{"compound": "ordered Sn₀.₅Si₀.₅Ge₄C", "space_group": "Cm, #8", "method": "AM05", "remark": "doubtful: the cell and its end members may not have kept one structure", "formation energy referenced to the Cm phases of SnGe₄C and SiGe₄C [meV/atom]": -58.51}
{"compound": "Li2TaSbN4", "space_group": "C2/m", "system": "(010) surface, 6.1 Å film", "method": "DFT (PBE)", "surface energy [J m⁻²]": 1.5}
{"compound": "β-quartz GeO₂", "method": "DFT (PBE)", "formation energy from the elements [eV per atom]": -1.5, "measured": "GeO2 (phase not stated): formation enthalpy = -128.6 kcal/mol (298 K)"}
{"compound": "SnMo₆S₈", "space_group": "R3̄, #148", "system": "substitutional Cl on the S site (3-fold site), substitution level 1/16", "method": "DFT (PBEsol)", "remark": "doubtful: it includes the strain energy of another functional's geometry", "energy of substitution [eV]": -0.2}
{"compound": "B20 RhGe (001) surface", "space_group": "P2₁3, #198", "system": "9.7-Å-thick slab", "method": "PET-OMAD-S (machine-learned potential)", "surface energy [J m⁻²]": 1.3}
{"compound": "4H-Ag (0001) surface", "space_group": "P6₃/mmc, #194", "system": "11.8-Å-thick slab", "method": "r2SCAN meta-GGA", "mean density of states in a window of roughly ±0.2 eV centred on EF [states/eV per atom]": 0.269}
{"compound": "B2 RuAl", "space_group": "Pm-3m", "system": "(110) surface, 8.5 Å film", "method": "DFT-LDA", "remark": "doubtful: it includes the strain energy of another functional's geometry", "surface energy [J m⁻²]": 2.6}
{"compound": "beta-Y2Si2O7", "space_group": "C2/m", "system": "(110) surface, 10.7 Å film", "method": "PBE0@PBE", "ionization energy [eV]": 8.0}